* Gd2Sn2O7 in Fd-3m: r²SCAN formation energy -2.80 eV/atom
* Cs2TlAgF6 in Fm-3m, No. 225: an optimally tuned hybrid (PBE-based) tuned share of exact exchange at short range 39.9 %, spread of the Wannier function that it's tuned on 5.81 Å²
* Fe3Pt2 in I4/mmm, No. 139: r2SCAN+DMFT at 600 K with a fixed double counting, paramagnetic paramagnet's gap by DMFT 0.0 eV, largest instantaneous local moment along one axis by DMFT 2.79 μB, paramagnet's largest lasting local moment along one axis by DMFT 2.55 μB
* Ag2MgSiTe4 in I-42m: r2SCAN+rVV10 formation energy -0.29 eV/atom